According to r2SCAN+D3(BJ)-ATM, Cu2BaGeS4 (space group P3121) has a static dielectric constant ε_0 of 10.2.
At the r2SCAN+D3(BJ)-ATM level, Rb6OTe2 (space group Fm-3m) shows a static dielectric constant ε_0 of 8.2.
According to DFT-PBEsol, ZnAg2SiS4 (space group Pmn21) has a static dielectric constant ε_0 of 9.2.
According to DFT-PBEsol, SiGe2 (space group C2221) (remark: doubtful) has a static dielectric constant ε_0 of 30.8.
According to DFT-PBEsol, Sr2Ca2Sb2S (space group I4/mmm) (remark: doubtful) has a static dielectric constant ε_0 of 32.4.
According to DFT-PBEsol, TiSiC2 (space group P3m1) (remark: doubtful) has a static dielectric constant ε_0 of 23.3.
According to DFT-PBEsol, Ag2B2TeS2Se (space group C2) (biaxial ε_∥ = +2.4%, (001) plane) has a static dielectric constant ε_0 of 12.4.
According to DFT-PBEsol, Mg3BaS4 (space group P63/mmc) (constrained to the BaMg3Se4 lattice) has a static dielectric constant ε_0 of 52.4.
According to DFT (r2SCAN), BaNa2SiSe4 (space group I-42m) has a static dielectric constant ε_0 of 9.9.
According to DFT (r2SCAN), MgB2GeN4 (space group I-42m) (ε = +2.4% along [100], all other strain components zero) has a static dielectric constant ε_0 of 12.5.
According to DFT-PBEsol, ScK2RbCl6 (space group R-3) (+1% axial strain in the [11-20] direction) has a static dielectric constant ε_0 of 6.1.
According to DFT-PBEsol, HfSrO3 (space group R-3) (biaxial ε_∥ = -1%, (0001) plane) has a static dielectric constant ε_0 of 12.8. Measurements on unstrained HfSrO3 (Pnma) find a static permittivity of 19 (approximate value).
At the DFT-PBEsol level, VAg3Te4 (space group P-43m) (remark: doubtful) shows a static dielectric constant ε_0 of 10.6.
According to DFT-PBEsol, InBiS3 (space group P21/m) (biaxial ε_∥ = +1.6%, (010) plane) has a static dielectric constant ε_0 of 36.5.
According to DFT-PBEsol, KLu2NbO6 (space group C2/m) has a static dielectric constant ε_0 of 17.7.
At the DFT-PBEsol level, AlInCuLiS4 (space group I-4) shows a static dielectric constant ε_0 of 8.8.